Calculated properties

- amorphous In-Ga-Zn oxide (In:Ga:Zn = 1:3:6), O atom (neighbours Ga at 1.92 Å (which has 5 O), Zn at 1.96 Å (4 O), Zn at 1.97 Å (5 O), Zn at 2.09 Å (5 O)), defect-free, quenched sample 2, 1 eV broadening, energy scale calibrated to ZnO's measured peak: r²SCAN with half a core hole (remark: not checked against measurements; a learned potential made the glass) O K-edge absorption cross section at the 1st of 3 peaks 0.79 Mb, X-ray absorption cross-section σ at the 2nd of 3 O K-edge peaks 1.16 Mb, O K-edge absorption cross section at the 3rd of 3 peaks 0.67 Mb
- acid ionization of [Ga(C3H4N2)(H2O)5]³⁺ in water to H⁺ and the conjugate base [Ga(C3H4N2)(OH)(H2O)4]²⁺, ligand, in any protonation state: imidazole: DLPNO-CCSD(T)/CBS//B3LYP-D4 plus ωB97M-V/SMD solvation with no outer waters and a literature proton hydration energy (remark: the same calculation in ωB97M-V/SMD missed its lab check; the method's mean absolute error on like measurements is 4.4 log units) ionisation constant pKa at 25 °C -2.7
- Y adatom on free-standing graphene with a hexavacancy (one six-membered ring missing) whose 6 rim atoms are replaced by N: RPBE on r²SCAN+rVV10 geometries (remark: the same calculation in r2SCAN+rVV10 missed its lab check) binding energy at the most stable site, relative to the free atom (positive = bound) 7.89 eV, most favorable site energy, adatom on the perfect sheet as reference -6.94 eV
- LaPdSb [P63/mmc], r2SCAN structure: r²SCAN+SOC + Boltzmann transport with a constant mean free path (remark: the same calculation in r2SCAN missed its lab check; without dispersion, so weakly bound layers or chains may lie too far apart; so anisotropic that a polycrystal's value can lie far from the mean) normal Hall coefficient at 295 K (low field along a, negative for n-type conduction) 24.1 ×10⁻¹⁰ m³/C, ordinary weak-field Hall coefficient at 295 K with the field along the c axis (negative for electron-like carriers) 1.00 ×10⁻¹⁰ m³/C, orientation-averaged normal Hall coefficient at 295 K (low field, negative for n-type conduction) 16.4 ×10⁻¹⁰ m³/C
- reaction Al(CH3CH(CH2)CH3)2(EtCp)* → Al(CH3CH(CH2)CH3)2* + (EtCp)* on Al/Ir-terminated IrAl(110): r²SCAN+rVV10//rev-vdW-DF2 (remark: the same calculation in rev-vdW-DF2 missed its lab check; no saddle was found on the path) peak energy of the proposed reaction pathway with respect to the adsorbed reactant 0.77 eV, apparent activation energy along the proposed path, relative to the reactant in the gas phase -3.20 eV
- amorphous InGaZnO4 cooled from the melt at 3 K/ps, O atom (bonded to 1 In and 3 Zn at 1.89 to 2.47 Å), defect-free, quenched sample 3: r2SCAN (remark: such values missed their lab check; a learned potential made the glass) electric quadrupole coupling constant C_Q of the O-17 nucleus 2.50 MHz, electric field gradient asymmetry parameter 0.21
- ζ-Nb2O5, Mo substituting for Nb: HSE06 photoluminescence linewidth at 300 K for recombination of a valence-band hole with the defect in charge state 0 0.74 eV
- trimethylsilylated α-cristobalite SiO2(101) with 2.4 OSiMe3 and 2.4 OH per nm², etch step (*O)Si(CH3)3 + HF(g) → (*O)SiF(CH3)2 + CH4(g) (HF replacing CH3), 1.63 nm² cell: rev-vdW-DF2//r²SCAN+rVV10 (remark: not checked against measurements) ΔE_ads before reaction (negative if bound) -0.35 eV, overall reaction energy, separated reactants to separated products -1.69 eV, reaction energy ΔE = E(separated products) − E(separated reactants), best site found -1.96 eV, energy of the adsorbed product state with respect to the separated reactants -1.85 eV
- interstitial O in amorphous In-Ga-Zn-O with an In:Ga:Zn atomic ratio of 2:1:2, at a site where it rests at charge 0 as a peroxide ion, with O bonded to Zn at 1.94 Å, Zn at 1.95 Å, and O bonded to Ga at 1.90 Å, Zn at 2.10 Å: HSE06 (remark: a learned potential made the glass; not checked against measurements, and a related check on crystals missed; a single hole may be bound too weakly; one site in one model) effective Hubbard correlation energy U of the defect -1.24 eV
- (NH2 + H)/Si(100)-(2×1) (1 NH2 and 1 H per dimer, all NH2 on the same side of the row), reaction N-H* + SiMe3(NMe2) → N-SiMe3* + HNMe2 (SiMe3(NMe2) = (dimethylamino)trimethylsilane), 1.18 nm² cell: HSE06-D3(BJ)//r²SCAN+rVV10 (remark: r2SCAN+rVV10 missed its lab check on barriers) activation barrier relative to the adsorbed state 1.31 eV, transition-state energy relative to the separated reactants 0.70 eV
- bare (001) surface of the monoclinic polymorph of WO3, ordered monolayer of the thiol C2H6S (R-SH → RS* + H*, R = ethyl, H* on a surface anion), 1.84 molecules per nm², 1 per cell: BEEF-vdW on rev-vdW-DF2 geometries (remark: this kind of calculation missed its lab check; such changes were mostly too negative; protons moved, so the layer isn't quite the equation's product) work function change upon coating (vacuum level shift, no band bending) -1.29 eV
- electron-impact fragmentation of SbO(OH) gas into the positive ion SbO⁺ and the negative ion OH⁻: ωB97M-V//ωB97X-D3(BJ) (remark: not checked against measurements) thermochemical threshold at 0 K 10.09 eV
- 2H-WS2 (P63/mmc) substitutionally doped with arsenic to 5.7×10²⁰ cm⁻³ (1.56% of the sulfur sites), bulk layered crystal, periodic array of neutral dopants, at the undoped r2SCAN+rVV10 lattice, no spin-orbit coupling: TASK on r²SCAN+rVV10 geometries (remark: not checked against measurements) valence band maximum minus Fermi energy for the pristine crystal with an equal number of holes in the rigid-band picture 0.371 eV, density of states at EF with the host bands unperturbed and EF shifted to give the same hole concentration 2.5e+21 per eV per cm³
- bare (111) surface of cubic bixbyite In2O3, surface In atom (bonded to 5 O, and to Cl of the adsorbate; 0.9 Å below the adsorbate-free surface's top heavy atom; one of 2 alike) beside reacted MoO2Cl2 (split into ClMoO2 (on In and O) and Cl (on In)), coverage 0.56 per nm²: r²SCAN ΔSCF on r²SCAN+rVV10 geometries (remark: its lab check passed, but had no case like this; other products may be lower) XPS chemical shift of In 3d5/2 from the substrate component 0.01 eV, initial-state contribution to the In 3d5/2 core-level shift relative to the substrate peak -0.09 eV, final-state contribution to the In 3d5/2 core-level shift relative to the substrate peak 0.10 eV
- Pt2Si [I4/mmm], Cl on Si's site: r2SCAN point-defect relaxation volume from a 216-site supercell calculation 10.8 Å3, distance from the point-defect atom to the closest platinum atom 2.67 Å, Bader charge on the Cl point-defect atom -0.37 e
- bare Ru(0001) versus amorphous SiO2 with 4.1 OH per nm², initial uptake of tricarbonyl(trimethylenemethane)ruthenium after the inhibitor butylamine (100 Pa; a layer with a one-molecule gap in each cell wherever it stays), precursor at 10 Pa: transition-state theory on rev-vdW-DF2//r²SCAN+rVV10 (no better than guessing on published processes) (remark: this method missed its lab check on sticking probabilities; first steps on ideal surfaces, not a film's selectivity; one patch of a glass that a learned potential made; the reference surface relaxed to a lower form; the slab has a lower form; this approach missed its lab check on selectivity; uptake on Ru(0001) may be too high) base-10 logarithm of the uptake rate on Ru(0001) relative to SiO2 at 150 °C 8.7
- adsorbed cyclo-C(CH2CH3)CH2CH2CH2CHCH on the (110) surface of molybdenum: rev-vdW-DF2 net charge of the adsorbed species by Bader analysis -0.92 e, work function change upon adsorption at one adsorbate per 1.12 nm² -1.03 eV, maximum harmonic vibrational wavenumber of the adsorbate 3011 cm⁻¹
- gas-phase dissociative ionization e⁻ + InF3(OMe2) → InF3⁺ + Me2O + 2 e⁻: PBE0-D3(BJ)//ωB97X-D3(BJ) (remark: not checked against measurements) thermochemical threshold at 0 K 13.88 eV
- gas-phase oxidative addition Ir(C2H4)Cp + CH3OH → IrH(C2H4)(CH3O)Cp: PW6B95-D3(BJ)//ωB97X-D3(BJ) (remark: the same calculation in ωB97M-V missed its lab check on transition metals' reaction enthalpies) H(products) − H(reactants) at 298 K -82.6 kJ/mol
- Mn-substituted polar orthorhombic Hf0.5Zr0.5O2 with Mn on 3.12% of cation sites and 1.56% of the O sites vacant to compensate it, stress-free, one quasi-random Zr16Hf15MnO63 cell, single domain, axis 1 the long one and 3 along the polarization as counted from fluorite: r²SCAN+rVV10 (remark: not checked against measurements) elastic stiffness constant C11 377 GPa, elastic stiffness constant C22 387 GPa, elastic stiffness constant C33 385 GPa, elastic stiffness constant C23 128 GPa, elastic stiffness constant C13 115 GPa, elastic stiffness constant C12 147 GPa
- amorphous ternary oxide containing gallium and zinc in a mole ratio of 5 to 1, Ga atom (bonded to 5 O; 3.40 Å from the defect) at interstitial H (charge -1; as H on metal; nearest metals Ga at 1.7 Å, Ga at 2.0 Å, Ga at 2.2 Å, Ga at 2.7 Å and Ga at 2.9 Å): LAK on r²SCAN geometries (remark: such values missed their lab check; a learned potential made the glass; usually not the lowest form at this charge) ⁷¹Ga C_Q 15.4 MHz
- BaOs2P2 [I4/mmm], r2SCAN structure: LAK + Boltzmann transport with a constant mean free path (remark: not checked against measurements) transverse orbital magnetoresistance Δρ/ρ at Bλ = 100 T nm (averaged over three axes) 0.59 %, transverse orbital magnetoresistance Δρ/ρ at Bλ = 1000 T nm (averaged over three axes) 34 %, three-axis-averaged longitudinal orbital magnetoresistance at Bλ = 100 T·nm 0.23 %, three-axis-averaged longitudinal orbital magnetoresistance at Bλ = 1000 T·nm 5.8 %
- dissociation of cyclo[CH(SiH3)CHCHCHCH]* into cyclo[CH(SiH2)CHCHCHCH]* and H* on the Si-terminated (112) surface of tetragonal MoSi2: rev-vdW-DF2 (remark: not checked against measurements; the surface itself rearranges) energy of reaction with all species adsorbed separately -0.79 eV
- electron-induced cleavage of a free W(CO)4(OH2) molecule into neutral W(CO)3(OH2), the CO⁺ fragment ion and 2 outgoing electrons: r²SCAN-D4//ωB97X-D3(BJ) (remark: not checked against measurements) thermochemical threshold at 0 K 15.92 eV